Simulation summary

Compound & Symmetry & experiment & Functional & Remark & Result \\
\hline
La2SiO5 & P21/c & - & r2SCAN0 & - & computed minimum vertical gap between the valence and conduction bands 7.35 eV; theoretical density 5.52 g cm⁻³; energy above the convex hull of competing phases -39 meV/atom \\
CuGaTeS & I2_12_12_1, no. 24 & - & HSE06 & - & computed minimum vertical gap between the valence and conduction bands 1.32 eV \\
HfSnO4 & P2/c, no. 13 & - & HSE06 & - & computed minimum vertical gap between the valence and conduction bands 5.25 eV \\
BaLa2PdO5 & P4/mbm, no. 127 & - & HSE06 & - & computed minimum vertical gap between the valence and conduction bands 4.33 eV \\
Ho2TeSe2 & Fddd & - & HSE06 & 4f levels left out & computed minimum vertical gap between the valence and conduction bands 1.46 eV \\
orthorhombic LaGaO3 & - & band gap = 4.4 eV (orthorhombic perovskite) & HSE06 & - & computed minimum vertical gap between the valence and conduction bands 5.59 eV \\
wurtsalt ZnZrN2 & - & - & HSE06 & - & computed minimum vertical gap between the valence and conduction bands 3.92 eV \\
Sr3Al3TaSi2O14 & P321, no. 150 & - & HSE06 & - & computed minimum vertical gap between the valence and conduction bands 6.47 eV; computed band gap including spin-orbit coupling 6.39 eV; theoretical density 4.54 g cm⁻³; energy above the convex hull of competing phases -9 meV/atom \\
GaAlAsP & R3m, no. 160 & - & HSE06 & - & computed minimum vertical gap between the valence and conduction bands 2.17 eV; energy above the convex hull of competing phases 18 meV/atom \\
Ga2GeTe & P-4m2, no. 115 & - & r2SCAN+rVV10 & - & computed minimum vertical gap between the valence and conduction bands 0.81 eV \\
Ca2B6O11 & P2_1/c, no. 14 & - & HSE06 & - & computed minimum vertical gap between the valence and conduction bands 7.56 eV \\
BiCdS2Cl & Pnma, no. 62 & - & HSE06 & - & computed minimum vertical gap between the valence and conduction bands 2.82 eV \\